zinc-blende Ge0.5Si0.5(2 1 0) surface / r2SCAN+rVV10 / surface formation energy: 1.5 J/m2
InSe, doped with 10^15 cm⁻³ Cd, grown at 325 °C with anion share 0.6 / r2SCAN / log10 of the hole concentration in cm⁻³: 15.00 / acceptor ionization energy: 0.0587 eV / log₁₀(compensating charge density/cm⁻³): 12.72 / supersaturation expressed as a chemical potential difference: -0.193 eV